Calculated properties

Mg3Ga13 in Amm2, orthorhombic by DFT-r2SCAN → σ_abs/V for a small spherical nanoparticle in water at λ = 400–700 nm 2.9 μm²/μm³, σ_abs/V for a small spherical nanoparticle in water at λ = 700–1350 nm 0.78 μm²/μm³